1. monoclinic HfO2(001) hydroxylated to 7.6 bridged OH groups/nm², surface O atom (bonded to 2 Hf, and to Hf of the adsorbate; 0.1 Å below the adsorbate-free surface's top heavy atom; O-Hf 2.15 to 2.21 Å, O-adsorbate Hf 2.00 Å) beside the adsorbed product of the step O-H* + (O)2Hf(NEtMe)2* → (O)3Hf(NEtMe)* + HNEtMe (earlier: Hf(NEtMe)4 binds at O-H and loses NEtMe as HNEtMe, then the grafted group loses NEtMe as HNEtMe to another O-H), surface concentration Γ = 0.95 nm⁻²: HSE06 ΔSCF on r²SCAN+rVV10 geometries (remark: its lab check passed, but had no case like this; the product may have lower forms) core-level O 1s binding energy (from the vacuum level of the adsorbate-free surface, calibrated to one measured line) 535.69 eV, core-level O 1s binding-energy shift (relative to the substrate's own line) 0.38 eV
2. bare AlN(10-10) surface, O atom (in C4H10AlO; bonded to C and Al, and to Al of the surface) of reacted AlMe2(OiPr) (split into C4H10AlO (on Al and N) and CH3 (on Al)), surface concentration Γ = 0.59 nm⁻²: r²SCAN ΔSCF on r²SCAN+rVV10 geometries (remark: its lab check passed, but had no case like this; other products may be lower) core-level O 1s binding energy (from the vacuum level of the adsorbate-free surface, calibrated to one measured line) 537.22 eV